Computed values

Compound; Space group; Method; Result
Sr7La2O10; R-3m; PET-MAD, harmonic (on a structure that the potential relaxed and DFT didn't); "minimum optical mode frequency at Γ from a machine-learning force field (MLFF, imaginary modes negative) 36 cm⁻¹; highest Γ-point phonon frequency without LO-TO splitting (machine-learning potential) 487 cm⁻¹; lowest vibrational wavenumber among modes that double the unit cell (machine-learned force field, negative when imaginary) 19 cm⁻¹; most negative phonon frequency (MLIP, 0 if no imaginary modes) 0 cm⁻¹; maximum phonon frequency (machine-learning potential) 550 cm⁻¹; MLIP-predicted mean phonon wavenumber 224 cm⁻¹"
Na3GaGeO5; Pna2_1; a learned potential, harmonic, on a structure that the potential relaxed and DFT didn't; "minimum optical mode frequency at Γ from a machine-learning force field (MLFF, imaginary modes negative) 50 cm⁻¹; highest Γ-point phonon frequency without LO-TO splitting (machine-learning potential) 849 cm⁻¹; lowest vibrational wavenumber among modes that double the unit cell (machine-learned force field, negative when imaginary) 29 cm⁻¹; most negative phonon frequency (MLIP, 0 if no imaginary modes) 0 cm⁻¹; maximum phonon frequency (machine-learning potential) 875 cm⁻¹; MLIP-predicted mean phonon wavenumber 348 cm⁻¹"
VF4; Ima2; PET-OMat, harmonic (on a structure that the potential relaxed and DFT didn't); "minimum optical mode frequency at Γ from a machine-learning force field (MLFF, imaginary modes negative) -11 cm⁻¹; highest Γ-point phonon frequency without LO-TO splitting (machine-learning potential) 789 cm⁻¹; lowest vibrational wavenumber among modes that double the unit cell (machine-learned force field, negative when imaginary) -44 cm⁻¹; most negative phonon frequency (MLIP, 0 if no imaginary modes) -44 cm⁻¹; maximum phonon frequency (machine-learning potential) 816 cm⁻¹"
KNaHg2Cl6; Pmc2_1; PET-MAD, harmonic (on a structure that the potential relaxed and DFT didn't); "minimum optical mode frequency at Γ from a machine-learning force field (MLFF, imaginary modes negative) -9 cm⁻¹; highest Γ-point phonon frequency without LO-TO splitting (machine-learning potential) 320 cm⁻¹; lowest vibrational wavenumber among modes that double the unit cell (machine-learned force field, negative when imaginary) -17 cm⁻¹; most negative phonon frequency (MLIP, 0 if no imaginary modes) -17 cm⁻¹; maximum phonon frequency (machine-learning potential) 322 cm⁻¹"
Mg3CdS4; Pmn2_1; a learned potential, harmonic, on a structure that the potential relaxed and DFT didn't; "minimum optical mode frequency at Γ from a machine-learning force field (MLFF, imaginary modes negative) 56 cm⁻¹; highest Γ-point phonon frequency without LO-TO splitting (machine-learning potential) 366 cm⁻¹; lowest vibrational wavenumber among modes that double the unit cell (machine-learned force field, negative when imaginary) 48 cm⁻¹; most negative phonon frequency (MLIP, 0 if no imaginary modes) 0 cm⁻¹; maximum phonon frequency (machine-learning potential) 431 cm⁻¹; MLIP-predicted mean phonon wavenumber 235 cm⁻¹"
BaMoSi2O6; I4/m; PET-OMat, harmonic (on a structure that the potential relaxed and DFT didn't); "minimum optical mode frequency at Γ from a machine-learning force field (MLFF, imaginary modes negative) 82 cm⁻¹; highest Γ-point phonon frequency without LO-TO splitting (machine-learning potential) 1063 cm⁻¹; lowest vibrational wavenumber among modes that double the unit cell (machine-learned force field, negative when imaginary) 33 cm⁻¹; most negative phonon frequency (MLIP, 0 if no imaginary modes) 0 cm⁻¹; maximum phonon frequency (machine-learning potential) 1087 cm⁻¹; MLIP-predicted mean phonon wavenumber 428 cm⁻¹"
LiMgN; P42/mmc; PET-MAD, harmonic (on a structure that the potential relaxed and DFT didn't); "minimum optical mode frequency at Γ from a machine-learning force field (MLFF, imaginary modes negative) 113 cm⁻¹; highest Γ-point phonon frequency without LO-TO splitting (machine-learning potential) 667 cm⁻¹; lowest vibrational wavenumber among modes that double the unit cell (machine-learned force field, negative when imaginary) 60 cm⁻¹; most negative phonon frequency (MLIP, 0 if no imaginary modes) 0 cm⁻¹; maximum phonon frequency (machine-learning potential) 670 cm⁻¹; MLIP-predicted mean phonon wavenumber 426 cm⁻¹"
Ag2S; P4/nmm; PET-MAD, harmonic (on a structure that the potential relaxed and DFT didn't); "minimum optical mode frequency at Γ from a machine-learning force field (MLFF, imaginary modes negative) 18 cm⁻¹; highest Γ-point phonon frequency without LO-TO splitting (machine-learning potential) 293 cm⁻¹; lowest vibrational wavenumber among modes that double the unit cell (machine-learned force field, negative when imaginary) 18 cm⁻¹; most negative phonon frequency (MLIP, 0 if no imaginary modes) 0 cm⁻¹; maximum phonon frequency (machine-learning potential) 318 cm⁻¹; MLIP-predicted mean phonon wavenumber 138 cm⁻¹"
Pt6Cu2B; Fm-3m; PET-MAD, harmonic (on a structure that the potential relaxed and DFT didn't); "minimum optical mode frequency at Γ from a machine-learning force field (MLFF, imaginary modes negative) 36 cm⁻¹; highest Γ-point phonon frequency without LO-TO splitting (machine-learning potential) 647 cm⁻¹; lowest vibrational wavenumber among modes that double the unit cell (machine-learned force field, negative when imaginary) 21 cm⁻¹; most negative phonon frequency (MLIP, 0 if no imaginary modes) 0 cm⁻¹; maximum phonon frequency (machine-learning potential) 660 cm⁻¹; MLIP-predicted mean phonon wavenumber 167 cm⁻¹"
Ce4Ni15Al5; Cmmm; a learned potential, harmonic, on a structure that the potential relaxed and DFT didn't; "minimum optical mode frequency at Γ from a machine-learning force field (MLFF, imaginary modes negative) 48 cm⁻¹; highest Γ-point phonon frequency without LO-TO splitting (machine-learning potential) 478 cm⁻¹; lowest vibrational wavenumber among modes that double the unit cell (machine-learned force field, negative when imaginary) 24 cm⁻¹; most negative phonon frequency (MLIP, 0 if no imaginary modes) 0 cm⁻¹; maximum phonon frequency (machine-learning potential) 484 cm⁻¹; MLIP-predicted mean phonon wavenumber 186 cm⁻¹"
RbK4Cl5; Cmmm; PET-MAD, harmonic, on a structure that the potential relaxed and DFT didn't; "minimum optical mode frequency at Γ from a machine-learning force field (MLFF, imaginary modes negative) -24 cm⁻¹; highest Γ-point phonon frequency without LO-TO splitting (machine-learning potential) 201 cm⁻¹; lowest vibrational wavenumber among modes that double the unit cell (machine-learned force field, negative when imaginary) -24 cm⁻¹; most negative phonon frequency (MLIP, 0 if no imaginary modes) -24 cm⁻¹; maximum phonon frequency (machine-learning potential) 201 cm⁻¹"
Cs2CoO3; Cmcm; PET-OMat, harmonic (on a structure that the potential relaxed and DFT didn't); "minimum optical mode frequency at Γ from a machine-learning force field (MLFF, imaginary modes negative) 39 cm⁻¹; highest Γ-point phonon frequency without LO-TO splitting (machine-learning potential) 708 cm⁻¹; lowest vibrational wavenumber among modes that double the unit cell (machine-learned force field, negative when imaginary) -30 cm⁻¹; most negative phonon frequency (MLIP, 0 if no imaginary modes) -30 cm⁻¹; maximum phonon frequency (machine-learning potential) 708 cm⁻¹"